With r2SCAN+rVV10, we obtain for polar orthorhombic (Pca21) Hf0.5Zr0.5O2 with Sc on 6.25% of the cation sites and H on 3.12% of the anion sites (stress-free, one quasi-random Hf15Zr15Sc2O62H2 cell) (remark: not checked against measurements) a B<sub>VRH</sub> of 216 GPa and a G<sub>VRH</sub> of 111 GPa.
Calculations on Y/W co-doped tetragonal HfO<sub>2</sub> (P42/nmc) with 12.5% Y and 6.25% W on the cation sites (relaxed lattice parameters and positions (zero stress), one Hf<sub>26</sub>Y<sub>4</sub>W<sub>2</sub>O<sub>64</sub> SQS, no configurational averaging) with r2SCAN+rVV10 (remark: not checked against measurements; the tetragonal cell is distorted, and is tetragonal only on average) yield a B<sub>VRH</sub> of 218 GPa and a G<sub>VRH</sub> of 81 GPa.
Calculations on HfO<sub>2</sub>:(Ca,Ta) in the polar Pca2₁ phase, on 3.12% and 6.25% of cation sites respectively (relaxed lattice parameters and positions (zero stress), one Hf<sub>29</sub>Ta<sub>2</sub>CaO<sub>64</sub> SQS, no configurational averaging) with hybrid DFT (HSE06) (remark: not checked against measurements) yield a B<sub>VRH</sub> of 213 GPa and a G<sub>VRH</sub> of 115 GPa.
Calculations on HfO<sub>2</sub>:(Sc,V) in the polar Pca2₁ phase, on 9.38% and 9.38% of cation sites respectively (relaxed lattice parameters and positions (zero stress), one Hf<sub>26</sub>Sc<sub>3</sub>V<sub>3</sub>O<sub>64</sub> SQS, no configurational averaging) with DFT (LDA) (remark: not checked against measurements; uncertain, as one strain is very soft) yield a B<sub>VRH</sub> of 172 GPa and a G<sub>VRH</sub> of 83 GPa.
With r2SCAN+rVV10, we obtain for monoclinic (P21/c) ZrO2 with C on 3.12% of the anion sites and compensating vacancies on 3.12% of the O sites (stress-free, Zr32C2O60 cell) (remark: not checked against measurements) a B<sub>VRH</sub> of 207 GPa and a G<sub>VRH</sub> of 90 GPa.
Calculations on polar orthorhombic (Pca21) ZrO2 with Y on 6.25% of the cation sites and Cl on 3.12% of the anion sites (stress-free, one quasi-random Zr30Y2O62Cl2 cell) with DFT (PBEsol) (remark: not checked against measurements) yield a B<sub>VRH</sub> of 189 GPa and a G<sub>VRH</sub> of 95 GPa.